Simulation summary

MnMoV2 (P4/mmm, #123) / PBEsol / V/N 12.8 Å^3/atom